Computed values

[HSE06 on r2SCAN geometries] silicon carbide [P63mc], Mg_Si at the Si core of the basal-plane 30° Shockley partial dislocation, 4H polytype, Burgers vector 1/3⟨1-100⟩, line along ⟨11-20⟩, glide plane (0001), core structure: glide set, with its core atoms paired along the line, one defect per 12.3 Å of line (remark: not checked against measurements): ground-state charge of the core-segregated defect with EF at the middle of the band gap = 0.00 e, lowest-formation-energy charge state in the bulk crystal, EF at midgap = -2 e, 0/-2 charge-state transition energy at the dislocation core, referenced to the bulk valence band edge = 1.97 eV, charge transition level ε(+1/0) in the bulk, relative to the VBM = 0.32 eV, charge transition level ε(0/-1) in the bulk, relative to the VBM = 0.68 eV, charge transition level ε(-1/-2) in the bulk, relative to the VBM = 1.15 eV
[HSE06 on r2SCAN geometries] indium(III) phosphide [F-43m], P-site O at the 90° In-core Shockley partial, Burgers vector 1/6⟨112⟩, line along ⟨110⟩, glide plane (111), core structure: glide set, with the double-period reconstruction, one defect per 16.7 Å of line (remark: not checked against measurements): equilibrium charge state q at the dislocation core for EF = E_VBM + 64% of Eg = 1 e, most stable charge state in the bulk with the Fermi level 64% of the way up the gap = 1 e, charge transition level ε(+1/0) in the bulk, relative to the VBM = 1.14 eV
[HSE06 on r2SCAN geometries] gallium(III) arsenide [F-43m], Sn_Ga at the As core of the perfect 60° dislocation, Burgers vector 1/2⟨110⟩, line along ⟨110⟩, glide plane (111), core structure: glide set, with a 5/7 ring and a single period, one defect per 16.0 Å of line (remark: not checked against measurements): ground-state charge of the core-segregated defect with EF at the middle of the band gap = 1 e, lowest-formation-energy charge state in the bulk crystal, EF at midgap = 1 e
[HSE06 on r2SCAN geometries] zinc(II) oxide [P63mc], Zn vacancy at the perfect basal screw dislocation, Burgers vector 1/3⟨11-20⟩, line along ⟨11-20⟩, core structure: shuffle set, in the middle of a six-membered ring, one defect per 12.9 Å of line (remark: not checked against measurements): ground-state charge of the core-segregated defect with EF at the middle of the band gap = -2 e, lowest-formation-energy charge state in the bulk crystal, EF at midgap = -2 e, 0/-1 charge-state transition energy at the dislocation core, referenced to the bulk valence band edge = 0.77 eV, -1/-2 charge-state transition energy at the dislocation core, referenced to the bulk valence band edge = 0.95 eV, charge transition level ε(0/-1) in the bulk, relative to the VBM = 0.58 eV, charge transition level ε(-1/-2) in the bulk, relative to the VBM = 0.91 eV
[PBEsol on r2SCAN geometries] added Na atom in a-HfSiO4, electron chemical potential at midgap (remark: not checked against measurements; a learned potential made the glass): energetically favoured charge state = 1 e
[r2SCAN+rVV10 on r2SCAN geometries] added Ga atom in a-ZrO2, electron chemical potential at midgap (remark: not checked against measurements; a learned potential made the glass): energetically favoured charge state = 3 e
[DFT-r2SCAN] added Ge atom in a-AlN, electron chemical potential at midgap (remark: not checked against measurements; a learned potential made the glass; no lower charge was tried): energetically favoured charge state = 0.00 e
[DD-PBE0 on r2SCAN geometries] interstitial Tl in p-OSG (SiCOH), CH3/Si = 2/3, electron chemical potential at midgap (remark: not checked against measurements; the glass is a bond-switching model): energetically favoured charge state = 1 e
[r2SCAN+rVV10 on r2SCAN geometries] added Ni atom in a-Si2N2O, electron chemical potential at midgap (remark: not checked against measurements; a learned potential made the glass): energetically favoured charge state = 0.00 e
[PBEsol on r2SCAN geometries] added Zn atom in a-GeO2, electron chemical potential at midgap (remark: not checked against measurements; a learned potential made the glass): energetically favoured charge state = 2 e
[HSE06 on r2SCAN geometries] gallium antimonide [F-43m], O interstitial at the Sb-core 90° Shockley partial dislocation, Burgers vector 1/6⟨112⟩, line along ⟨110⟩, glide plane (111), core structure: glide set, with the double-period reconstruction, one defect per 17.3 Å of line (remark: not checked against measurements; an electronic state is unsure): ground-state charge of the core-segregated defect with EF at the middle of the band gap = 0.00 e, lowest-formation-energy charge state in the bulk crystal, EF at midgap = 0.00 e, 0/-2 charge-state transition energy at the dislocation core, referenced to the bulk valence band edge = 0.48 eV
[HSE06 on r2SCAN geometries] silicon [Fd-3m], Cr substituting for Si at the interstitial-type Frank partial, Burgers vector 1/3⟨111⟩, line along ⟨110⟩, fault plane (111), core structure: 5/7 ring, with every atom fourfold, one defect per 15.4 Å of line (remark: not checked against measurements): ground-state charge of the core-segregated defect with EF at the middle of the band gap = 0.00 e, lowest-formation-energy charge state in the bulk crystal, EF at midgap = 0.00 e, 0/-1 charge-state transition energy at the dislocation core, referenced to the bulk valence band edge = 0.66 eV, charge transition level ε(0/-1) in the bulk, relative to the VBM = 0.88 eV